Simulation summary

SevenNet-0 (machine-learned potential) predicts that InGa2AlS6 in R3 has a formation enthalpy of -0.6 eV per atom.
DFT-LDA predicts that trigonal Sn$_2$S$_3$Se in P3m1 (remark: doubtful: it includes the strain energy of another functional's geometry) has a formation enthalpy of -0.2 eV per atom.
GGA-PBE gives tetragonal Ca$_3$SbVO$_7$ in I4mm a formation enthalpy of -2.4 eV per atom.
SCAN gives hexagonal In$_2$NI in P-6m2 (remark: doubtful: it includes the strain energy of another functional's geometry) a formation enthalpy of 0.1 eV per atom.
DFT-LDA predicts that hexagonal zinc tin nitride in P-6m2 has a formation enthalpy of 0.5 eV per atom.
rSCAN predicts that HfZrWSe6 in P3m1 (remark: doubtful: it includes the strain energy of another functional's geometry) has a formation enthalpy of -1.1 eV per atom.
MACE-MPA-0 (machine-learned potential) predicts that hexagonal MoZrN$_2$ in P-6m2 has a formation enthalpy of -0.9 eV per atom.
GGA-PBEsol predicts that HfZr2SnO8 in I-4 has a formation enthalpy of -3.1 eV per atom.